{"formula": "AlIn5La", "sg": "P4/mmm, tetragonal", "xc": "r2SCAN meta-GGA", "plasma frequency [eV]": 6.14, "√⟨v_F²⟩ [×10⁵ m/s]": 9.38, "ρ·λ [×10⁻¹⁶ Ω m²]": 13.0, "lowest Drude plasma frequency [eV]": 6.03, "maximum Drude plasma frequency [eV]": 6.19, "ρλ product along the best axis [×10⁻¹⁶ Ω m²]": 12.6}
{"formula": "AuBa6Pt3", "sg": "P21/m, monoclinic", "xc": "r2SCAN meta-GGA", "plasma frequency [eV]": 1.63, "√⟨v_F²⟩ [×10⁵ m/s]": 2.48, "ρ·λ [×10⁻¹⁶ Ω m²]": 49.6, "lowest Drude plasma frequency [eV]": 1.38, "maximum Drude plasma frequency [eV]": 1.85, "ρλ product along the best axis [×10⁻¹⁶ Ω m²]": 40.8}
{"formula": "gadolinium monosilicide", "sg": "Pnma, orthorhombic", "xc": "r2SCAN meta-GGA", "plasma frequency [eV]": 1.87, "√⟨v_F²⟩ [×10⁵ m/s]": 3.12, "ρ·λ [×10⁻¹⁶ Ω m²]": 47.4, "lowest Drude plasma frequency [eV]": 1.42, "maximum Drude plasma frequency [eV]": 2.36, "ρλ product along the best axis [×10⁻¹⁶ Ω m²]": 30.4}
{"formula": "Co2PdPt", "sg": "Cmmm", "xc": "r2SCAN meta-GGA", "plasma frequency [eV]": 6.38, "√⟨v_F²⟩ [×10⁵ m/s]": 5.39, "ρ·λ [×10⁻¹⁶ Ω m²]": 7.83, "lowest Drude plasma frequency [eV]": 6.05, "maximum Drude plasma frequency [eV]": 6.90, "ρλ product along the best axis [×10⁻¹⁶ Ω m²]": 6.60}
{"formula": "Ga2IrY8", "sg": "C2/m, monoclinic", "xc": "r2SCAN meta-GGA", "plasma frequency [eV]": 1.72, "√⟨v_F²⟩ [×10⁵ m/s]": 2.21, "ρ·λ [×10⁻¹⁶ Ω m²]": 39.4, "lowest Drude plasma frequency [eV]": 1.60, "maximum Drude plasma frequency [eV]": 1.89, "ρλ product along the best axis [×10⁻¹⁶ Ω m²]": 34.6}
{"formula": "BrPtTe2", "sg": "C2/m, monoclinic", "xc": "r²SCAN+rVV10", "plasma frequency [eV]": 4.04, "√⟨v_F²⟩ [×10⁵ m/s]": 6.46, "ρ·λ [×10⁻¹⁶ Ω m²]": 20.4, "lowest Drude plasma frequency [eV]": 3.50, "maximum Drude plasma frequency [eV]": 4.32, "ρλ product along the best axis [×10⁻¹⁶ Ω m²]": 18.1}
{"formula": "BaMgZn3", "sg": "P42/mmc", "xc": "r2SCAN meta-GGA", "plasma frequency [eV]": 4.45, "√⟨v_F²⟩ [×10⁵ m/s]": 5.51, "ρ·λ [×10⁻¹⁶ Ω m²]": 15.2, "lowest Drude plasma frequency [eV]": 4.29, "maximum Drude plasma frequency [eV]": 4.52, "ρλ product along the best axis [×10⁻¹⁶ Ω m²]": 14.1}
{"formula": "PdPt2Se4", "sg": "Fd-3m, cubic", "xc": "r2SCAN meta-GGA", "plasma frequency [eV]": 1.39, "√⟨v_F²⟩ [×10⁵ m/s]": 2.90, "ρ·λ [×10⁻¹⁶ Ω m²]": 83.6}
{"formula": "La4S5Y", "sg": "I4/m, tetragonal", "xc": "r2SCAN meta-GGA", "plasma frequency [eV]": 5.08, "√⟨v_F²⟩ [×10⁵ m/s]": 6.51, "ρ·λ [×10⁻¹⁶ Ω m²]": 13.4, "lowest Drude plasma frequency [eV]": 4.96, "maximum Drude plasma frequency [eV]": 5.31, "ρλ product along the best axis [×10⁻¹⁶ Ω m²]": 12.3}
{"formula": "V8W5", "sg": "R-3m, rhombohedral", "xc": "r2SCAN meta-GGA", "plasma frequency [eV]": 2.50, "√⟨v_F²⟩ [×10⁵ m/s]": 2.58, "ρ·λ [×10⁻¹⁶ Ω m²]": 22.8, "lowest Drude plasma frequency [eV]": 2.47, "maximum Drude plasma frequency [eV]": 2.51, "ρλ product along the best axis [×10⁻¹⁶ Ω m²]": 21.5}
{"formula": "Nb3V", "sg": "Fm-3m, cubic", "xc": "r2SCAN meta-GGA", "plasma frequency [eV]": 4.21, "√⟨v_F²⟩ [×10⁵ m/s]": 3.66, "ρ·λ [×10⁻¹⁶ Ω m²]": 11.3}
{"formula": "IrV11", "sg": "Immm, orthorhombic", "xc": "r2SCAN meta-GGA", "plasma frequency [eV]": 5.61, "√⟨v_F²⟩ [×10⁵ m/s]": 3.70, "ρ·λ [×10⁻¹⁶ Ω m²]": 6.28, "lowest Drude plasma frequency [eV]": 4.99, "maximum Drude plasma frequency [eV]": 6.38, "ρλ product along the best axis [×10⁻¹⁶ Ω m²]": 5.10}
{"formula": "Cu3Ni2Zn3", "sg": "Pmmm, orthorhombic", "xc": "r2SCAN meta-GGA", "plasma frequency [eV]": 6.03, "√⟨v_F²⟩ [×10⁵ m/s]": 6.33, "ρ·λ [×10⁻¹⁶ Ω m²]": 9.62, "lowest Drude plasma frequency [eV]": 5.03, "maximum Drude plasma frequency [eV]": 6.81, "ρλ product along the best axis [×10⁻¹⁶ Ω m²]": 8.38}
{"formula": "In3Rh", "sg": "Cmcm, orthorhombic", "xc": "r2SCAN meta-GGA", "plasma frequency [eV]": 4.50, "√⟨v_F²⟩ [×10⁵ m/s]": 7.08, "ρ·λ [×10⁻¹⁶ Ω m²]": 18.1, "lowest Drude plasma frequency [eV]": 3.92, "maximum Drude plasma frequency [eV]": 5.00, "ρλ product along the best axis [×10⁻¹⁶ Ω m²]": 15.0}
{"formula": "NiS6Ta3", "sg": "P6322, hexagonal", "xc": "r2SCAN meta-GGA", "plasma frequency [eV]": 2.23, "√⟨v_F²⟩ [×10⁵ m/s]": 3.66, "ρ·λ [×10⁻¹⁶ Ω m²]": 36.4, "lowest Drude plasma frequency [eV]": 0.70, "maximum Drude plasma frequency [eV]": 2.68, "ρλ product along the best axis [×10⁻¹⁶ Ω m²]": 25.1}
{"formula": "Se5Ta", "sg": "Cmcm, orthorhombic", "xc": "r²SCAN+rVV10", "plasma frequency [eV]": 3.52, "√⟨v_F²⟩ [×10⁵ m/s]": 7.17, "ρ·λ [×10⁻¹⁶ Ω m²]": 30.3, "lowest Drude plasma frequency [eV]": 0.67, "maximum Drude plasma frequency [eV]": 4.57, "ρλ product along the best axis [×10⁻¹⁶ Ω m²]": 19.5}
{"formula": "LaMg2Sn2", "sg": "I4/mmm, tetragonal", "xc": "r2SCAN meta-GGA", "plasma frequency [eV]": 4.34, "√⟨v_F²⟩ [×10⁵ m/s]": 6.48, "ρ·λ [×10⁻¹⁶ Ω m²]": 17.7, "lowest Drude plasma frequency [eV]": 3.43, "maximum Drude plasma frequency [eV]": 5.74, "ρλ product along the best axis [×10⁻¹⁶ Ω m²]": 10.9}
{"formula": "Ca2Ga4Pd3", "sg": "Cmce, orthorhombic", "xc": "r2SCAN meta-GGA", "plasma frequency [eV]": 4.14, "√⟨v_F²⟩ [×10⁵ m/s]": 5.23, "ρ·λ [×10⁻¹⁶ Ω m²]": 16.3, "lowest Drude plasma frequency [eV]": 3.80, "maximum Drude plasma frequency [eV]": 4.73, "ρλ product along the best axis [×10⁻¹⁶ Ω m²]": 13.7}
{"formula": "BaBi2Pd5", "sg": "Immm, orthorhombic", "xc": "r2SCAN meta-GGA", "plasma frequency [eV]": 3.48, "√⟨v_F²⟩ [×10⁵ m/s]": 4.52, "ρ·λ [×10⁻¹⁶ Ω m²]": 19.6, "lowest Drude plasma frequency [eV]": 2.88, "maximum Drude plasma frequency [eV]": 4.07, "ρλ product along the best axis [×10⁻¹⁶ Ω m²]": 13.5}
{"formula": "CoGaMnV", "sg": "P-43m, cubic", "xc": "r2SCAN meta-GGA", "plasma frequency [eV]": 1.83, "√⟨v_F²⟩ [×10⁵ m/s]": 1.74, "ρ·λ [×10⁻¹⁶ Ω m²]": 30.9, "transport spin polarisation [%]": 2}
{"formula": "AlPtScSi", "sg": "C2/m, monoclinic", "xc": "r2SCAN meta-GGA", "plasma frequency [eV]": 3.36, "√⟨v_F²⟩ [×10⁵ m/s]": 5.21, "ρ·λ [×10⁻¹⁶ Ω m²]": 24.6, "lowest Drude plasma frequency [eV]": 3.03, "maximum Drude plasma frequency [eV]": 3.71, "ρλ product along the best axis [×10⁻¹⁶ Ω m²]": 18.8}
{"formula": "PdAu2Zn6", "sg": "C2/m", "xc": "r2SCAN meta-GGA", "plasma frequency [eV]": 6.84, "√⟨v_F²⟩ [×10⁵ m/s]": 11.6, "ρ·λ [×10⁻¹⁶ Ω m²]": 12.6, "lowest Drude plasma frequency [eV]": 5.76, "maximum Drude plasma frequency [eV]": 7.53, "ρλ product along the best axis [×10⁻¹⁶ Ω m²]": 10.5}
{"formula": "ScZr", "sg": "Pnma, orthorhombic", "xc": "r2SCAN meta-GGA", "plasma frequency [eV]": 2.69, "√⟨v_F²⟩ [×10⁵ m/s]": 2.51, "ρ·λ [×10⁻¹⁶ Ω m²]": 18.9, "lowest Drude plasma frequency [eV]": 2.13, "maximum Drude plasma frequency [eV]": 3.23, "ρλ product along the best axis [×10⁻¹⁶ Ω m²]": 13.8}
{"formula": "AuSn3Te2", "sg": "I4/mmm", "xc": "r²SCAN+rVV10", "plasma frequency [eV]": 5.25, "√⟨v_F²⟩ [×10⁵ m/s]": 8.95, "ρ·λ [×10⁻¹⁶ Ω m²]": 17.6, "lowest Drude plasma frequency [eV]": 4.99, "maximum Drude plasma frequency [eV]": 5.73, "ρλ product along the best axis [×10⁻¹⁶ Ω m²]": 14.6}
{"formula": "AsCa2Rh2", "sg": "C2/c, monoclinic", "xc": "r2SCAN meta-GGA", "plasma frequency [eV]": 2.27, "√⟨v_F²⟩ [×10⁵ m/s]": 4.64, "ρ·λ [×10⁻¹⁶ Ω m²]": 48.5, "lowest Drude plasma frequency [eV]": 1.41, "maximum Drude plasma frequency [eV]": 3.25, "ρλ product along the best axis [×10⁻¹⁶ Ω m²]": 27.3}
{"formula": "AsSc4Te3", "sg": "Cmmm, orthorhombic", "xc": "r2SCAN meta-GGA", "plasma frequency [eV]": 2.89, "√⟨v_F²⟩ [×10⁵ m/s]": 3.78, "ρ·λ [×10⁻¹⁶ Ω m²]": 23.5, "lowest Drude plasma frequency [eV]": 2.48, "maximum Drude plasma frequency [eV]": 3.20, "ρλ product along the best axis [×10⁻¹⁶ Ω m²]": 19.8}
{"formula": "HfMg4Y5", "sg": "P4/mmm, tetragonal", "xc": "r2SCAN meta-GGA", "plasma frequency [eV]": 2.48, "√⟨v_F²⟩ [×10⁵ m/s]": 2.86, "ρ·λ [×10⁻¹⁶ Ω m²]": 25.3, "lowest Drude plasma frequency [eV]": 2.09, "maximum Drude plasma frequency [eV]": 2.65, "ρλ product along the best axis [×10⁻¹⁶ Ω m²]": 22.4}
{"formula": "HfMnPt2", "sg": "P4/mmm", "xc": "r2SCAN meta-GGA", "plasma frequency [eV]": 2.48, "√⟨v_F²⟩ [×10⁵ m/s]": 3.41, "ρ·λ [×10⁻¹⁶ Ω m²]": 30.1, "lowest Drude plasma frequency [eV]": 2.46, "maximum Drude plasma frequency [eV]": 2.48, "ρλ product along the best axis [×10⁻¹⁶ Ω m²]": 28.8}
{"formula": "Ag3Au4Ga", "sg": "I4/mmm, tetragonal", "xc": "r2SCAN meta-GGA", "plasma frequency [eV]": 6.91, "√⟨v_F²⟩ [×10⁵ m/s]": 11.1, "ρ·λ [×10⁻¹⁶ Ω m²]": 12.0, "lowest Drude plasma frequency [eV]": 5.87, "maximum Drude plasma frequency [eV]": 7.38, "ρλ product along the best axis [×10⁻¹⁶ Ω m²]": 10.5}
{"formula": "Ba2Am(BO3)2", "sg": "C2/m", "xc": "r2SCAN meta-GGA", "plasma frequency [eV]": 0.50, "√⟨v_F²⟩ [×10⁵ m/s]": 1.31, "ρ·λ [×10⁻¹⁶ Ω m²]": 363, "lowest Drude plasma frequency [eV]": 0.40, "maximum Drude plasma frequency [eV]": 0.61, "ρλ product along the best axis [×10⁻¹⁶ Ω m²]": 190}
{"formula": "Al4BaMn", "sg": "Pmma, orthorhombic", "xc": "r2SCAN meta-GGA", "plasma frequency [eV]": 2.27, "√⟨v_F²⟩ [×10⁵ m/s]": 3.93, "ρ·λ [×10⁻¹⁶ Ω m²]": 40.3, "lowest Drude plasma frequency [eV]": 0.89, "maximum Drude plasma frequency [eV]": 2.99, "ρλ product along the best axis [×10⁻¹⁶ Ω m²]": 23.5}
{"formula": "Ni4ScSn6", "sg": "I-42m, tetragonal", "xc": "r2SCAN meta-GGA", "plasma frequency [eV]": 3.68, "√⟨v_F²⟩ [×10⁵ m/s]": 4.57, "ρ·λ [×10⁻¹⁶ Ω m²]": 17.8, "lowest Drude plasma frequency [eV]": 2.79, "maximum Drude plasma frequency [eV]": 4.06, "ρλ product along the best axis [×10⁻¹⁶ Ω m²]": 14.7}